First-principles data

the reaction Si3H8* → SiH3SiH2* + SiH3* on Ni/Si-terminated NiSi(111) precovered with 0.6 iPr-dad per nm², 1.54 nm² cell, iPr-dad: 1,4-diisopropyl-1,4-diazabutadiene by harmonic transition-state theory on optB88-vdW//rev-vdW-DF2 (remark: the same calculation in rev-vdW-DF2 missed its lab check on clean surfaces' barriers; an adsorbed state may be short-lived; a lower path, on which other bonds change too, may exist) => log10 of the forward rate coefficient in s⁻¹ at 200 °C 3.1, log10 of the forward rate coefficient in s⁻¹ at 300 °C 4.4, log10 of the forward rate coefficient in s⁻¹ at 400 °C 5.3
dissociation of SiH4* into SiH3* and H* on the Si-terminated TaSi2(10-12) surface precovered with 11.8 Si atoms/nm², in-plane cell area 1.53 nm² by rev-vdW-DF2 (remark: not checked against measurements) => reaction energy relative to isolated adsorbed species, without coadsorbate interactions -1.09 eV
(01-12) InF3 surface, reaction In* + 3 F* + H2O(g) → In vacancy + InF2(OH)(g) + HF(g) at a top In atom (originally bonded to 6 F), surface area of 1.17 nm² per cell by RPBE//r2SCAN+rVV10 (remark: r2SCAN+rVV10 missed its lab check on which materials etch) => overall ΔE per removed atom 3.58 eV
reaction Rh(CH2CHCHCH2)(Cp)* + O* → Rh(CH2CHCCH2)(Cp)* + OH* on Rh(111) by harmonic transition-state theory on rev-vdW-DF2 (remark: this method missed its lab check on barriers; an adsorbate's ring lies on the surface, and has nearly left its metal) => lg(kf/s⁻¹) at 200 °C, site-normalised, unit coverages -2.5, lg(kf/s⁻¹) at 300 °C, site-normalised, unit coverages 0.1, lg(kf/s⁻¹) at 400 °C, site-normalised, unit coverages 1.9
Cl–Si(111) (one Si–Cl bond per top-layer atom), surface Cl atom (bonded to Si; 3.3 Å above the adsorbate-free surface's top heavy atom) beside reacted ClF3 (split into Cl (on Si), 2 × F (on Si) and Cl2FSi (with Cl2Si from the slab, with no bond to the surface)), adsorbate coverage of 0.87 per nm² by r2SCAN on r2SCAN+rVV10 geometries (remark: other products may be lower) => Bader charge on Cl in the ground state -0.73 e, final-state partial charge on Cl from Bader analysis, including the charge of the core hole 0.07 e
gas-phase protolysis Ni(CH2CHCH2)Cp + CH3CH2OH → Ni(CH3CH2O)Cp + CH3CHCH2 by ωB97M-V//ωB97X-D3(BJ) (remark: this method missed its lab check on activation energies) => transition-state enthalpy relative to the separated reactants at 298 K for the triplet pathway 56.6 kJ/mol
GaAl3P4 in P-43m, no. 215, point defect W_Ga, ordered alloy, at the chemical-potential limit that minimizes the defect formation energy, μ_W = 0 eV and μ_Ga = -0.21 eV referenced to the elements by r2SCAN with HSE06 band edges (remark: the defect may not keep this charge in a larger cell; an unsure finite-size correction; not checked against measurements) => charge-state +3 formation energy (EF at the VB maximum) 1.95 eV
amorphous oxide of In and Ga in the atomic ratio 1:2, O atom (bonded to 1 In and 2 Ga; 3.56 Å from the defect) at an O vacancy holding one H (charge -1; as H on metal; the missing O was bonded to 1 In and 2 Ga; nearest metals Ga at 1.6 Å, In at 1.7 Å, Ga at 2.1 Å, Ga at 3.2 Å and Ga at 3.8 Å) by DFT (r2SCAN) (remark: such values missed their lab check; a learned potential made the glass; metals trap two of the electrons, and in HSE06 such forms are almost never as stable as charge +1) => ¹⁷O C_Q 5.05 MHz, asymmetry parameter η of the electric field gradient tensor 0.35